Simulation summary

r2SCAN+rVV10 predicts that TcH3C2O2Cl2 [P-1] has an electron effective mass me* (6° off the b-axis) of 23 m0, an effective electron mass at 15° to the ab-plane normal of 39 m0 and an electron effective mass me* at 19° from a of 46 m0.

r2SCAN+rVV10 predicts that Pu2SeS2 [Immm] has a hole effective mass along [001] of 18 m0 and a hole effective mass along the b axis of 45 m0.

r²SCAN predicts that Pd6Cu5Ge [Immm] has an occupation n_4d per Pd atom of 9.4, a DOS-weighted average of E − EF over occupied Pd 4d states of -3.18 eV, an occupation n_3d per Cu atom of 9.8, a DOS-weighted average of E − EF over occupied Cu 3d states of -2.27 eV, an occupation n_4s per Ge atom of 1.4 and a DOS-weighted average of E − EF over occupied Ge 4s states of -9.66 eV.

r²SCAN gives Y4IrSi3 [Pmm2] an average volume per atom of 22 Å3/atom.

r²SCAN predicts that YCuSnS3 [Ama2] has an electron DOS effective mass of 1.2 m0, an electron effective density of states (Nc) at 300 K of 3.1e+19 cm^-3, a CB1–CB2 separation of 0.17 eV, an effective hole mass of 1.2 m0, a hole DOS mass mdh of 1.2 m0 and a valence band effective density of states Nv at 300 K of 3.4e+19 cm^-3.

r²SCAN gives SrCaCuGa [Amm2] a hyperbolic spectral bandwidth Δ(ħω) of 0.00 eV and a mean imaginary dielectric constant ε₂ due to interband transitions at wavelengths of 800 to 2500 nm of 21.

r²SCAN gives Zr2FeGe [P21/m] a mean Fe spin magnetic moment including the spin polarization it induces of 1.39 μB.

r²SCAN gives Sc5MnCu4 [P4/mmm] a magnetization M of 0.0 Bohr magnetons per atom.